Calculated properties

crystal, space group, system, theory, remark, result
CaC2-II(010) surface, "C2/c, no. 15", 4.1 Å thick layer, r²SCAN, -, IP 6.2 eV
LaSH, "P4/nmm, no. 129", -, r²SCAN+SOC, doubtful: it includes the strain energy of another functional's geometry, E_form -1.8 eV/atom
ordered Sc0.75Al0.25N, "I4/mmm, no. 139", "neutral nitrogen self-interstitial (N(i)), relative to the pure elements, supercell of 32 atoms", GGA-PBE, -, E_form 2.8 eV
Al3Co, "Pm-3m, no. 221", -, EAM (force field), -, VRH shear modulus G 33.49 GPa; E_Hill 88.07 GPa; max. Γ phonon freq. (computed cell) 371.7 1/cm; mixing energy relative to Al and Co in the Fm-3m structure -0.348 meV atom⁻¹; isotropic Poisson ratio (VRH) 0.315; aggregate compressional wave velocity V_P 5.539 km/s
ordered Ge0.5Si0.5O2(010) surface, "Cmmm, no. 65", 12.3 Å thick layer, r²SCAN, -, specific surface energy 1.2 J/m^2
Zn4SeTe3, Amm2, -, GGA-PBEsol, -, VRH shear modulus G 24.68 GPa; E_Hill 64.15 GPa; isotropic Poisson ratio (VRH) 0.299
CuPt-ordered In0.5Ga0.5P(11-20) surface, "R3m, no. 160", 8.0 Å thick layer, GGA-PBE, doubtful: it includes the strain energy of another functional's geometry, specific surface energy 0.6 J/m^2
TaNbAsP(010) surface, "Imm2, no. 44", 6.8 Å thick layer, PET-OMat-S (machine-learned potential), -, specific surface energy 2.3 J/m^2
Bi2O2Te, "I4/mmm, no. 139", -, GGA-PBE, -, volume per atom 21 A^3/atom
ScGa2N3, "Cmc2_1, no. 36", -, GGA-PBEsol, -, density 5.128 g/cm3; mean nearest-neighbour distance 1.971 Å; unit-cell parameter a 9.913 Å; lattice parameter b 5.724 Å; unit-cell edge length c 5.169 Å; mean bond length at the Ga site for 4-fold coordination 1.952 Å
PbCaZrTiO6, "I-4, no. 82", -, r²SCAN, -, density 6.318 g/cm3; mean nearest-neighbour distance 2.095 Å; unit-cell parameter a 5.588 Å; unit-cell edge length c 8.120 Å; mean bond length at the Ti site for 6-fold coordination 1.969 Å; mean bond length at the Zr site for 6-fold coordination 2.089 Å
Cd3ZnCl8, C2/m, "sheet, 1 layer", PBE+D3(BJ), -, CBM depth below vacuum 3.9 eV